DFT results

PBEsol predicts that Pd_5 cluster on the clean TiN(100) surface (adsorbed without reacting with the surface) (remark: the same calculation in r2SCAN+rVV10 missed its lab check) has an energy of the heaped or upright form less the flat-lying form of -0.71 eV.
PBEsol + Landauer transport gives the N-decorated (11-22)[1-100] symmetric tilt grain boundary in hcp Ru (interstitially segregated, 4.23 solute atoms per square nanometre) (remark: the same calculation in r2SCAN missed its lab check on pure metals' clean boundaries; may not be converged) an excess specific resistance relative to the clean boundary of 0.152 fΩ m², a resistance–area product (RA) of 0.546 fΩ m², an average reflection probability R of 47.7 % and an area-normalized Landauer conductance of 0.8732 ×10¹⁵ S/m².
ωB97M-V//ωB97X-D3(BJ) gives the gas-phase dissociation Rh(hfac)(C2H4)⁻ → Rh(C2H4)⁻ + hfac (hfac: hexafluoroacetylacetonato) (remark: not checked against measurements; spin-contaminated) an energy change on dissociation at 0 K of 5.22 eV.
DLPNO-CCSD(T)/CBS//B3LYP-D4 plus ωB97M-V/SMD solvation gives the reaction of V(O)(OH)2(OV(O)(OH)2) with H3PO4 in water to give V(O)(OH)2(OP(O)(OH)2) and V(O)(OH)3 (solutes in molecular (undissociated) form, 1 M in pure water, implicit solvation only) (remark: checked against only a few measurements; a large T1 diagnostic) a Gibbs free energy of reaction at 25 °C of 5.7 kJ mol⁻¹.